{"compound": "Cu5Si(10-10) slab", "space_group": "P-62m, #189", "system": "7.6 Å thick film", "method": "DFT-LDA", "remark": "doubtful", "DOS near E_F (about ±0.2 eV) [states/eV per atom]": 0.381}
{"compound": "Nb3W4Mo4", "system": "thin film exposing the (100) face, roughly 14 angstroms thick, using the ordered phase's crystallographic axes", "method": "HSE06 hybrid DFT", "DOS near E_F (about ±0.2 eV) [states/eV per atom]": 0.433}
{"compound": "PtIn5", "space_group": "I4/mcm", "system": "(110) surface, 7.0 Å film", "method": "vdW-DF-C09", "DOS near E_F (about ±0.2 eV) [states/eV per atom]": 0.513}
{"compound": "LaIr2PdAl4(10-10) slab", "space_group": "R-3m, #166", "system": "6.1 Å thick film", "method": "BLYP", "DOS near E_F (about ±0.2 eV) [states/eV per atom]": 0.614}
{"compound": "MgPt2Ga(11-20) slab", "space_group": "P63/mmc, #194", "system": "10.6 Å thick film", "method": "r²SCAN+SOC", "remark": "doubtful", "DOS near E_F (about ±0.2 eV) [states/eV per atom]": 0.444}
{"compound": "Mg4PdBi", "system": "(001) film, about 10 Å thick (on the ordered crystal's own axes)", "method": "r2SCAN meta-GGA", "DOS near E_F (about ±0.2 eV) [states/eV per atom]": 0.301}
{"compound": "Sc3Ru3BP2(10-10) slab", "space_group": "P-62m, #189", "system": "16.9 Å thick film", "method": "DFT (PBEsol)", "DOS near E_F (about ±0.2 eV) [states/eV per atom]": 0.386}
{"compound": "V5Ir(100) slab", "space_group": "Cmmm, #65", "system": "8.5 Å thick film", "method": "r²SCAN+SOC", "DOS near E_F (about ±0.2 eV) [states/eV per atom]": 0.910}